First-principles data

Calculations on a surface Co atom (bonded to 9 Co, and to Ti of the adsorbate; level with the adsorbate-free surface's top heavy atom; one of 2 alike) beside the adsorbed product of the step Ti(NMe2)4 → Ti(NMe2)3* + NMe2* on bare Co(0001) (coverage 1.19 per nm²) with r2SCAN ΔSCF on r2SCAN+rVV10 geometries (remark: its lab check passed, but had no case like this; its calibration, in a metal, may not carry over; the product may have lower forms; about the mean of a spin-split line) yield a Co 2p3/2 binding energy (referenced to the Fermi level, calibrated to one measured line) of 778.40 eV.

With ωB97M-V/SMD//B3LYP-D4, we obtain for the aqueous cleavage of the Si-O bond of Si(C6H5)(OH)2-OSiH3 (a cluster model of a low-k film or a silane's monolayer) by acid hydrolysis with H3O⁺ (3 further explicit waters, etchant at 1 mol/L, associative path) (remark: this method missed its lab check; probably too high, as the hydronium must stay beside the bond) an electronic energy of the reactant complex relative to the isolated reactants of -45.3 kJ mol⁻¹, an E_el(TS1) − E_el(separated reactants) for Si–O bond formation with H transfer of 13.8 kJ mol⁻¹, an electronic energy of the adduct intermediate relative to the separated reactants of 10.8 kJ mol⁻¹, an E_elec(TS2, Si–O breaking and H transfer) − E_elec(separated reactants) of 17.2 kJ mol⁻¹ and an E_elec(PC) rel. to isolated reactants of -25.3 kJ mol⁻¹.

With optB88-vdW//rev-vdW-DF2, we obtain for the reaction Ni(CH3CH(CH3)NCHCHNC(CH3)CH3)(iPr-dad)* → Ni(iPr-dad)* + CH3CH(CH3)NCHCHNC(CH3)CH3* on Ni/Si-terminated NiSi(010) (axes b < a < c) (iPr-dad: 1,4-diisopropyl-1,4-diazabutadiene) (remark: the same calculation in rev-vdW-DF2 missed its lab check) a transition-state energy relative to the adsorbed reactant of 0.29 eV.

With DFT (PBEsol), we obtain for the band of the bend of CH bonded to two C and Ru (mixed with the C-C stretch of CH bonded to two C and Ru; the 2nd highest in wavenumber of 5 such; 2 modes per cell) at the reacting site after the step O-H* + RuCp2 → O-Ru(C5H5)* + CpH on hydroxylated α-Al2O3(0001) slab bearing 15.3 bridging OH per square nanometer of surface (1.4 nm² cell) (remark: not checked against measurements; the product may have lower forms) an out-of-plane IR intensity per cell of 1.8 km/mol.

Calculations on a N_O-Cu_Zn pair in wurtzite zinc oxide (P63mc, #186) (charge -1, spin 1/2, about C3v symmetry, nucleus: Zn with 4 O at 1.95 to 1.99 Å, 3.22 Å from the atom with the most spin, mean of 6 alike) with PBEsol on HSE06 geometries (remark: the isotropic part lacks core polarization) yield an isotropic hyperfine coupling constant of ⁶⁷Zn of -1.76 MHz and a ⁶⁷Zn anisotropic hyperfine constant b (A∥ = a + 2b) of 0.09 MHz.

Calculations on Rh(MeCp)(chd) adsorbed on Rh(111) precovered with 5.7 NH per nm² (1.57 nm² cell, chd: 1,3-cyclohexadiene) with r2SCAN+rVV10//rev-vdW-DF2 (remark: the same calculation in rev-vdW-DF2 missed its lab check on clean surfaces; the slab's lower magnetic state isn't used) yield a surface binding energy of the adsorbate, E_b (negative if bound) of -1.05 eV.

Calculations on interstitial Br in AuAl2 (Fm-3m) (under 1 bar each of HBr and H2, if no compound forms) with DFT (r2SCAN) (remark: not checked against measurements; the lowest interstitial has a host atom off its site, which may take a high barrier to reach; in the undisturbed crystal it would dissolve less, bind to vacancies much more strongly and perhaps move faster) yield a log10 of the bromine solubility (atoms per host atom) at 100 °C of -51.9, a log10 of the bromine solubility (atoms per host atom) at 400 °C of -30.6 and a log10 of the bromine solubility (atoms per host atom) at 800 °C of -20.7.

With rev-vdW-DF2//r2SCAN+rVV10, we obtain for the etch step (*NH)2(*O)Si(OH) + HF(g) + NH3(g) → (*NH)2(*O)SiF + H2O(g) + NH3(g) (HF replacing OH, with NH3 as the proton's relay) on amorphous Si2N2O with surface concentrations [NH2] = 1.7 nm⁻², [OH] = 3.4 nm⁻² and [NH] = 3.4 nm⁻² (at the Si that starts bonded to O at 1.62, O at 1.66, N at 1.70 and N at 1.73 Å, whose 1.62 Å bond breaks, 1.18 nm² cell) (remark: not checked against measurements; a proton is already shared or passed in the adsorbed state; one patch of a glass that a learned potential made; one site of one small amorphous model; the surface is metastable, as it has a lower form) a total adsorption energy of the two co-adsorbed reactants (negative for exothermic adsorption) of -1.79 eV.

With DFT (PBEsol), we obtain for B impurity at the Sigma 11 (113) symmetric tilt boundary about [1-10] in fcc Ag (one solute atom per 0.70 nm²) (remark: the same calculation in r2SCAN missed its lab check) a segregation energy at the most stable site, relative to an interstitial site in bulk Ag (negative = favorable segregation) of -0.64 eV.

Calculations on a v_Al-Sc_Al pair in 2H-aluminum nitride (in its lowest form at each charge) with DFT (r2SCAN) (remark: not checked against measurements) yield a trace of the relaxation volume tensor for q = -2, E_F at the VBM of 10.8 Å³, a relaxation volume at charge -2, Fermi level at the bottom of the conduction band of -2.6 Å³, a dE_f/dε_∥ ((001) biaxial strain, tension positive, charge state -2, E_F = E_VBM) of -561 meV/%, a dE_f/dε for uniaxial stress ∥ [100] (ε > 0 in tension, q = -2, E_F = E_VBM, min. over orientations) of -211 meV/% and a max. dE_f/dε over orientations (uniaxial stress ∥ [100], tensile ε > 0, q = -2, E_F = E_VBM) of -192 meV/%.

Calculations on an O vacancy in amorphous In-Al oxide (In:Al = 2:1) (mean over sites) with HSE06 (relaxed in HSE06) + transition-state theory with r2SCAN prefactors (remark: a learned potential made the glass; not checked against measurements) yield a common logarithm of the vacancy jump frequency in s⁻¹ over the lowest barrier, charge state +2, at 100 °C of 5.3 and a common logarithm of the vacancy jump frequency in s⁻¹ over the lowest barrier, charge state +2, at 250 °C of 7.5.

Calculations on an O atom (bonded to 2 In and 1 Ga; 2.43 Å from the defect) at interstitial H (charge -1; as a hydroxyl; nearest metals Zn at 2.4 Å, In at 2.6 Å, Ga at 2.6 Å, In at 2.7 Å and In at 2.9 Å) in a-InGaZnO (In:Ga:Zn = 3:1:1) with LAK on r2SCAN geometries (remark: such values missed their lab check; a learned potential made the glass; metals trap two of the electrons, and in HSE06 such forms are almost never as stable as charge +1; includes a lasting rearrangement of the glass) yield a NQCC C_Q for ¹⁷O of 4.64 MHz.

Calculations on a Fe_Ga-F_O pair in beta-gallium oxide (C2/m, #12) (charge +1, spin 5/2, on the O site with 3 Ga at a mean 1.91 Å and the Ga site with 6 O at a mean 2.00 Å, about C1 symmetry) with DD-PBE0 on HSE06 geometries yield a net spin magnetization summed over all F sites of 0.04 electrons, a net spin magnetization summed over all Fe sites of 4.32 electrons, a net spin magnetization summed over all Ga sites of 0.03 electrons and a net spin magnetization summed over all O sites of 0.61 electrons.

Calculations on W on Hf's site next to Zr on Hf's site in monoclinic HfO2 (P21/c) (charge 0, spin 1, about C1 symmetry, nucleus: O with 1 Zr at 2.04 Å, 1 W at 2.05 Å and 1 Hf at 2.11 Å, 2.05 Å from the atom with the most spin) with PBEsol on HSE06 geometries yield a ¹⁷O isotropic hyperfine coupling constant of 3.25 MHz, a ¹⁷O anisotropic hfi parameter (A∥ − a)/2 of -2.58 MHz, an electric quadrupole interaction constant eQV_zz/h of O-17 of -2.63 MHz and a Voronoi atomic spin population ρ of 0.091 electrons.

With DFT (r2SCAN), we obtain for Pca2₁ Hf0.5Zr0.5O2 with 6.25% Pr on cation sites, compensated by vacancies on 1.56% of O sites (stress-free, one quasi-random Hf15Zr15Pr2O63 cell, uniform polarization reversal with oxygen crossing the cation planes, through Pbcm) (remark: the same calculation in r2SCAN+rVV10 missed its lab check; real films switch at far lower fields) an intrinsic coercive field for forward switching, from the steepest slope of the energy path of 17.5 MV/cm and an E_c (intrinsic, max. path slope, backward) of 16.7 MV/cm.

Calculations on a S_N-Mn_Ga pair in wurtzite gallium nitride (charge +1, Cs symmetry, atom: the defect's S, with 3 Ga and 1 Mn as neighbours) with DFT (r2SCAN) yield an on-site IFC along the stiffest principal axis (rest of the lattice fixed) of 16.6 eV/Å², an on-site force constant along the intermediate principal axis (all other atoms fixed) of 15.9 eV/Å² and a smallest eigenvalue of the on-site force-constant matrix with all other atoms held fixed of 14.0 eV/Å².

Calculations on a C atom (in C4H12NSi; bonded to 3 H and C; one of 2 alike) of reacted SiH2(NEt2)2 (split into C4H12NSi (on O) and C4H10N (on Si)) on dehydrated amorphous SiO2 with strained, exposed Si sites and 1.4 free OH/nm² (coverage 0.69 per nm²) with r2SCAN ΔSCF on r2SCAN+rVV10 geometries (remark: not checked against measurements; one small patch, and a learned potential made the glass; the surface is metastable, as it has a lower form; other products may be lower) yield a C 1s XPS binding-energy shift relative to C bonded to 3 H and C in gaseous bis(diethylamino)silane (BDEAS) of 0.29 eV.

Calculations on Zr replacing Si near the interface of (100)-oriented orthorhombic Hf0.5Zr0.5O2 on amorphous SiO2 (1.5 Å into the amorphous SiO2 from interface 1, at a site bonded to 4 O) with DFT (r2SCAN) (remark: one site in one model; one charge is only metastable; the same calculation in HSE06 missed its lab check) yield an ε(0/-1) above the valence band of orthorhombic-phase Hf0.5Zr0.5O2 of 4.56 eV.

With DFT (r2SCAN), we obtain for an ordered alloy with Mg substituting for 1 of 8 In atoms in InP (indium phosphide) (F-43m, #216) (neutral In7MgP8 cell of symmetry F-43m, in shear on (111) along [11-2], other stresses relaxed) a length of the most stretched In–P bond at 0% shear strain of 2.572 angstrom, a length of the most stretched In–P bond at 1.4% shear strain of 2.573 angstrom, a length of the most stretched In–P bond at 3.5% shear strain of 2.575 angstrom, a length of the most stretched In–P bond at 7% shear strain of 2.579 angstrom, a length of the most stretched In–P bond at 10.5% shear strain of 2.584 angstrom and a length of the most stretched In–P bond at 14% shear strain of 2.589 angstrom.

Calculations on an O atom (bonded to 3 In and 1 Zn; 3.74 Å from the defect) at interstitial H (charge +1; as a hydroxyl; nearest metals Zn at 2.2 Å, In at 2.6 Å, In at 2.7 Å, In at 2.7 Å and In at 2.9 Å) in In-Zn-O in the amorphous phase (In:Zn at. ratio 1:1) with DFT (r2SCAN) (remark: not checked against measurements; a learned potential made the glass; without the cell's charged background, about 0.2 eV higher per unit of positive charge; with the core hole its sign may differ) yield an initial-state chemical shift of the O 1s binding energy from its mean in the defect-free film of 0.19 eV and an initial-state contribution to the O 1s binding energy shift, referenced to the same atom with no defect present of -0.04 eV.

Calculations on the gas-phase reaction SiCl3F + HCl → SiCl4 + HF with r2SCAN-D4//ωB97X-D3(BJ) yield an enthalpy of reaction at 298 K of 56.1 kJ mol⁻¹.

With rev-vdW-DF2, we obtain for the reaction Cu(dmap)2* → Cu(dmap)* + dmap* on Al-terminated θ-CuAl2(001) precovered with 2.7 C2H5 per nm² (1.83 nm² cell, dmap: 1-dimethylamino-2-propoxide) (remark: this method missed its lab check on clean surfaces' barriers; the surface itself rearranges; an adsorbed state may be short-lived; the saddle has no imaginary mode on a rigid slab) a transition-state energy relative to the adsorbed reactant of 0.04 eV.

Calculations on one triplet O2 molecule in non-crystalline Zr2Al2O7 (at one cell's lowest site, centred 1.71 Å from the nearest atom of the undisturbed glass, closest contact O to O 2.21 Å, at rest) with r2SCAN+rVV10 (remark: a learned potential made the glass; the search can miss sites where the gas takes an electron or reacts; the gas is partly an ion, which semilocal DFT favours; some of the gas's spin passes to the glass) yield a highest harmonic frequency of the guest (host atoms fixed) of 1130 cm^-1, a 2nd highest harmonic vibrational wavenumber of the guest in the rigid glass of 440 cm^-1, a harmonic vibrational frequency of the guest's 3rd highest mode with the glass atoms frozen of 360 cm^-1, an ω_harm of the guest (4th highest mode, fixed host) of 250 cm^-1, an ω_harm of the guest (5th highest mode, fixed host) of 220 cm^-1 and an ω_harm of the guest (6th highest mode, fixed host) of 180 cm^-1.

Calculations on the reaction Me-amd* → CH3NC(CH3)NCH2* + H* on Ru(10-15) precovered with 17.7 Si per nm² (1.35 nm² cell, Me-amd: N,N'-dimethylacetamidinate) with RPBE//rev-vdW-DF2 (remark: the surface itself rearranges; the layer rearranges into a lower form than its reference; the layer is metastable; a lower path, on which other bonds change too, may exist) yield a transition-state energy relative to the adsorbed reactant of 1.78 eV.